Within transition-state theory with Eckart tunneling on ωB97M-V//ωB97X-D3(BJ), the protolysis reaction SnCl4(g) + (CH3)3CNH2(g) → Sn((CH3)3CNH)Cl3(g) + HCl(g) (remark: this method missed its lab check on rates) is found to have a log10 of the reaction probability per collision (100 °C, high-pressure limit) of -10.8, a log10 of the reaction probability per collision (200 °C, high-pressure limit) of -9.7, a log10 of the reaction probability per collision (300 °C, high-pressure limit) of -9.0 and a log10 of the reaction probability per collision (400 °C, high-pressure limit) of -8.5.
the gas-phase oxidative-addition pathway from IrCl3 + SiH2Cl2 to Ir(SiH2Cl)Cl4 was studied in transition-state theory with Eckart tunneling on ωB97M-V//ωB97X-D3(BJ) (remark: this method missed its lab check on rates; overstated, as the saddle lies below the reactants; may be far slower at low pressure; strong spin-orbit coupling is left out), where its log10 of the reaction probability per collision (100 °C, high-pressure limit) equals -5.9, its log10 of the reaction probability per collision (200 °C, high-pressure limit) equals -5.9, its log10 of the reaction probability per collision (300 °C, high-pressure limit) equals -5.9 and its log10 of the reaction probability per collision (400 °C, high-pressure limit) equals -5.9.
the gas-phase ligand exchange Al(C2H5)3 + SiCl(CH3)3 → Al(C2H5)2Cl + Si(CH2CH3)(CH3)3 was studied in transition-state theory with Eckart tunneling on ωB97M-V//ωB97X-D3(BJ) (remark: not checked against measurements), where its log10 of the reaction probability per collision (100 °C, high-pressure limit) equals -18.3, its log10 of the reaction probability per collision (200 °C, high-pressure limit) equals -15.9, its log10 of the reaction probability per collision (300 °C, high-pressure limit) equals -14.3 and its log10 of the reaction probability per collision (400 °C, high-pressure limit) equals -13.1.
Within transition-state theory with Eckart tunneling on ωB97M-V//ωB97X-D3(BJ), the protonolysis reaction TaBr3Cl2(g) + HCl(g) → TaBr2Cl3(g) + HBr(g) (remark: this method missed its lab check on rates) is found to have a log10 of the reaction probability per collision (100 °C, high-pressure limit) of -6.7, a log10 of the reaction probability per collision (200 °C, high-pressure limit) of -6.1, a log10 of the reaction probability per collision (300 °C, high-pressure limit) of -5.7 and a log10 of the reaction probability per collision (400 °C, high-pressure limit) of -5.4.
Within transition-state theory with Eckart tunneling on ωB97M-V//ωB97X-D3(BJ), the gas-phase abstraction Pt(MeCp)(CH3)3 + O → Pt(cyclo[C(CH2)CHCHCHCH])(CH3)3 + OH (remark: not checked against measurements) is found to have a log10 of the reaction probability per collision (100 °C, high-pressure limit) of -5.0, a log10 of the reaction probability per collision (200 °C, high-pressure limit) of -4.7, a log10 of the reaction probability per collision (300 °C, high-pressure limit) of -4.4 and a log10 of the reaction probability per collision (400 °C, high-pressure limit) of -4.2.
the gas-phase ligand exchange Ta((CH3)3CN)(N(CH3)2)3 + BCl3 → Ta((CH3)3CN)(N(CH3)2)2Cl + BCl2N(CH3)2 was studied in transition-state theory with Eckart tunneling on ωB97M-V//ωB97X-D3(BJ) (remark: not checked against measurements; in ωB97M-V at 300 °C it's limited by collisions, so only an upper bound; overstated, as the saddle lies below the reactants), where its log10 of the reaction probability per collision (100 °C, high-pressure limit) equals 0.0, its log10 of the reaction probability per collision (200 °C, high-pressure limit) equals 0.0, its log10 of the reaction probability per collision (300 °C, high-pressure limit) equals 0.0 and its log10 of the reaction probability per collision (400 °C, high-pressure limit) equals 0.0.
the protonolysis reaction Ga(CH3)2I(g) + HI(g) → Ga(CH3)I2(g) + CH4(g) was studied in transition-state theory with Eckart tunneling on ωB97M-V//ωB97X-D3(BJ) (remark: this method missed its lab check on rates), where its log10 of the reaction probability per collision (100 °C, high-pressure limit) equals -10.0, its log10 of the reaction probability per collision (200 °C, high-pressure limit) equals -8.8, its log10 of the reaction probability per collision (300 °C, high-pressure limit) equals -7.9 and its log10 of the reaction probability per collision (400 °C, high-pressure limit) equals -7.2.
Within transition-state theory with Eckart tunneling on ωB97M-V//ωB97X-D3(BJ), the gas-phase abstraction SiH(CH3)3 + CH3 → SiH(CH2)(CH3)2 + CH4 is found to have a log10 of the reaction probability per collision (100 °C, high-pressure limit) of -9.6, a log10 of the reaction probability per collision (200 °C, high-pressure limit) of -8.5, a log10 of the reaction probability per collision (300 °C, high-pressure limit) of -7.7 and a log10 of the reaction probability per collision (400 °C, high-pressure limit) of -7.1.